First-principles data

Compound	Symmetry	Case	Functional	Remark	Result
K2NaGa3Te6	C2/m	-	DFT-r2SCAN	-	atomic volume 30 Å³/atom
CaAuZn3	#107	(100) slab, 4.1 Å film	HSE03	doubtful: it includes the strain energy of another functional's geometry	γ_surf 0.9 J/m2